DFT results

- intermetallic NiCu5 (space group C2/m, No. 12), (010) surface, thickness t = 3.8 Å: PET-OMat-S (machine-learned potential) surface formation energy 1.76 J/m²
- intermetallic Au3Cu (space group Pm-3m, No. 221), (111) surface, thickness t = 11.5 Å: EAM (force field) surface formation energy 1.27 J/m²
- fluorite-type strontium fluoride, (111) surface, thickness t = 16.9 Å: rSCAN (remark: doubtful: it includes the strain energy of another functional's geometry) surface formation energy 0.45 J/m² [experiment: surface energy = 0.356 J/m² (single crystal, (111) face, cleavage)]
- Heusler FeCo2Ge (space group Fm-3m, No. 225), (110) surface, thickness t = 6.0 Å: PBEsol surface formation energy 1.96 J/m²
- cesium zirconium bromide CsZrBr3 (space group P63/mmc, No. 194), (10-10) surface, thickness t = 6.9 Å: PET-MAD-S 1.6 (machine-learned potential) surface formation energy 0.11 J/m²
- PtCu5 (space group C2/m), (100) surface, 5.2 Å film: AM05 (remark: doubtful: it includes the strain energy of another functional's geometry) surface formation energy 2.07 J/m²
- ordered TiSi0.5Ge0.5 (space group C2/m, No. 12), (010) surface, thickness t = 5.5 Å: PBE surface formation energy 1.63 J/m²
- Ti2CSi (space group Imm2, No. 44), (100) surface, thickness t = 8.8 Å: LDA (remark: doubtful: it includes the strain energy of another functional's geometry) surface formation energy 2.52 J/m²
- ordered In0.2Ga0.4Al0.4P (space group R3m, No. 160), (11-20) surface, thickness t = 5.9 Å: PET-OMat-S+D3(BJ) (machine-learned potential) surface formation energy 1.03 J/m²
- lithium platinum antimonide Li2PtSb (space group F-43m, No. 216), (110) surface, thickness t = 4.5 Å: PBE surface formation energy 0.55 J/m²
- strontium zinc antimonide SrZn2Sb2 (space group P-3m1, No. 164), (11-20) surface, thickness t = 4.5 Å: PBEsol surface formation energy 0.47 J/m²
- yttrium silver fluoride YAgF4 (space group R-3m, No. 166), (11-20) surface, thickness t = 7.9 Å: LDA (remark: doubtful: it includes the strain energy of another functional's geometry) surface formation energy 0.72 J/m²
- HfNbCN (space group P4/mmm, No. 123), (110) surface, thickness t = 4.5 Å: PBE surface formation energy 1.54 J/m²
- tantalum iridium silicide TaIrSi2 (space group Pmn21, No. 31), (100) surface, thickness t = 10.3 Å: revPBE (remark: doubtful: it includes the strain energy of another functional's geometry) surface formation energy 1.29 J/m²
- scandium niobium silicide ScNbSi2 (space group Pmn21, No. 31), (100) surface, thickness t = 5.5 Å: LDA (remark: doubtful: it includes the strain energy of another functional's geometry) surface formation energy 2.15 J/m²
- NbNiAl2 (space group I-4m2), (100) surface, 5.7 Å film: PBE surface formation energy 1.88 J/m²
- dicalcium nitride (space group R-3m, No. 166), (11-20) surface, thickness t = 8.9 Å: r2SCAN (remark: doubtful: it includes the strain energy of another functional's geometry) surface formation energy 0.96 J/m²
- intermetallic AuZn (space group P63/mmc, No. 194), (10-10) surface, thickness t = 6.8 Å: RPBE (remark: doubtful: it includes the strain energy of another functional's geometry) surface formation energy 0.49 J/m²
- Nowotny–Juza lithium zinc nitride, (110) surface, thickness t = 8.7 Å: PET-MAD-S 1.6 (machine-learned potential) surface formation energy 1.16 J/m²
- SnSi3CGe3 (space group Cm, No. 8), (010) surface, thickness t = 9.6 Å: PBEsol surface formation energy 1.16 J/m²
- intermetallic Y2PtPdBi2 (space group R3m, No. 160), (11-20) surface, thickness t = 7.0 Å: PBEsol surface formation energy 1.19 J/m²
- VSiC2 (space group P3m1, No. 156), (11-20) surface, thickness t = 6.2 Å: PBE (remark: doubtful: it includes the strain energy of another functional's geometry) surface formation energy 2.33 J/m²
- SnSeS (space group Imma, No. 74), (110) surface, thickness t = 13.3 Å: revPBE+D3(BJ) (remark: doubtful: it includes the strain energy of another functional's geometry) surface formation energy 0.61 J/m²
- ordered Mg0.5Zn0.5O (space group P4/mmm, No. 123), (110) surface, thickness t = 6.4 Å: rigid-ion Morse (force field) surface formation energy 1.05 J/m²